formula  space group  theory  ΔE relative to P3121 [meV per atom]
cubic TiO2  Fd-3m  Buckingham (force field)  -13.90